Computed values

HSE06 (relaxed in HSE06) run on interstitial H in amorphous In-Ga-Sn-Zn oxide (In:Ga:Sn:Zn = 2:1:1:2), 145-atom sample no. 2 (remark: a learned potential made the glass; the activation energy is too high, to judge by measurements on In-Ga-Zn oxides) finished: Em (long-range, from the deepest site), q = +1 = 1.33 eV